DFT results

With PET-OMat-S (machine-learned potential), we obtain for ordered GaP0.4As0.6 (space group I-4m2) a lowest optical phonon frequency at Γ (imaginary shown as negative) of 60.44 cm⁻¹, an average lattice thermal conductivity at room temperature of 23.30 W/m-K, a κ_lat ⊥ c at room temperature of 26.95 W/m-K and an orientation-averaged phonon thermal conductivity at room temperature for isotopically pure material of 23.73 W/m-K. With PBEsol+D3, we obtain for AuSr2P (space group R-3m) (remark: doubtful: it relaxed to a cell whose proportions differ from the given one's by over 8%) a second-order elastic constant C33 of 26.05 GPa, a second-order elastic constant C44 of 35.71 GPa, a Poisson's ratio from the Hill-averaged bulk and shear moduli of 0.274, a longitudinal wave speed c_L in a polycrystal of 2.865 km/s, a polycrystalline transverse sound velocity of 1.599 km/s and a Debye temperature from elastic wave velocities of 172.2 K. Calculations on AgAlSiTeSe3 (space group P1) with DFT-PBEsol yield a static ε_r of 10.5. With M06, we obtain for AlGaIn2P4 (space group Cm) (-2.4% biaxial strain in the (100) plane) a theoretical VBM–CBM gap of 2.32 eV. When unstrained Al0.25Ga0.25In0.5P (alloy, F-43m) is measured, the band gap is 2.25 eV (disordered alloy, at direct-indirect crossover composition). With OFR2, we obtain for Zr3Bi2 (space group R-3m) a heat of formation of -0.32 eV per atom. With PET-OMat-S (machine-learned potential), we obtain for rubidium dichloroiodide (RbICl2) (space group R-3m) (remark: without LO-TO splitting) a top zone-centre optical mode of 247 cm⁻¹. With DFT-PBEsol, we obtain for In2GaNaBr6 (space group R-3) a directionally averaged hole effective mass (harmonic mean) of 1.276 m_0, an arithmetic mean of the Voigt and Reuss shear moduli of 5.03 GPa, a polycrystalline Young's modulus (Hill) of 13.62 GPa, a second-order elastic constant C11 of 23.94 GPa and a second-order elastic constant C12 of 14.88 GPa. Calculations on Cs2CaMgAs2 (space group P-4m2) with DFT-r2SCAN yield an electron effective mass of 0.23 m_0.